Relaxed structures from a DFT study of interstitial Pt in Ge4SeS3 (P-1)

They can include metastable forms and reference structures, such as a clean host or a free molecule. Learned potentials proposed many of the starting structures, and made any amorphous part.

A periodic cell (Ge32PtS24Se8, charge +1, net moment 1 μB), relaxed in HSE06 with forces of up to 0.11 eV/Å left:
65
Lattice="2.3529 -11.3034 -0.0003 -11.5463 -0.0593 -0.0006 -3.515 2.8268 -10.6645" pbc="T T T"
Ge -2.255 -1.726 -9.496
Ge -6.846 -7.458 -9.423
Ge -1.035 -7.494 -9.427
Ge -4.501 -4.658 -9.399
Ge -10.207 -4.649 -9.362
Ge -8.058 -1.76 -9.425
Ge -11.454 1.006 -9.365
Ge -5.733 1.012 -9.42
S -9.215 -7.884 -9.08
S -3.422 -7.906 -9.081
S -12.591 -5.119 -9.126
S -6.866 -5.033 -9.05
S -4.619 -2.214 -9.074
S -13.859 0.59 -9.06
S -8.114 0.644 -9.051
S -10.396 -2.23 -9.012
S -3.878 -5.074 -7.061
S -9.69 -5.072 -7.009
Se -1.766 -2.214 -6.997
S -10.966 0.633 -6.997
S -5.136 0.579 -6.999
Se -6.351 -7.789 -6.926
Se -0.56 -7.832 -6.918
Se -7.526 -2.166 -6.911
Ge -5.141 -1.714 -6.867
Ge -1.488 -4.762 -6.809
Ge -9.576 -7.485 -6.704
Ge -3.824 -7.471 -6.705
Ge -7.336 -4.725 -6.704
Ge -8.6 0.996 -6.671
Ge -2.746 0.956 -6.705
Ge -10.811 -1.749 -6.616
Pt -3.744 -2.818 -5.232
Ge -9.907 -9.516 -3.961
Ge -7.712 -6.792 -3.966
Ge -11.199 -3.836 -3.963
Ge -5.658 -3.829 -4.015
Ge -3.234 -0.691 -4.02
Ge -4.111 -9.452 -3.928
Ge -2.008 -6.664 -3.918
Ge -8.9 -1.161 -3.91
Se -11.032 -6.363 -3.786
Se -5.229 -6.291 -3.783
S -2.348 -3.947 -3.782
Se -12.225 -0.734 -3.768
S -7.534 -9.179 -3.659
Se -6.434 -0.654 -3.68
S -1.739 -9.214 -3.63
S -8.598 -3.537 -3.632
S -5.722 -3.492 -1.677
S -4.641 -9.114 -1.594
S 1.151 -9.12 -1.611
S -8.096 -6.361 -1.618
S 0.059 -3.479 -1.56
S -9.315 -0.685 -1.585
S -3.498 -0.732 -1.628
S -2.302 -6.374 -1.529
Ge -2.375 -3.902 -1.417
Ge -7.03 -9.556 -1.318
Ge -1.231 -9.582 -1.32
Ge -10.482 -6.758 -1.317
Ge -4.694 -6.707 -1.264
Ge -8.144 -3.945 -1.328
Ge -0.127 -1.073 -1.279
Ge -5.85 -1.098 -1.236
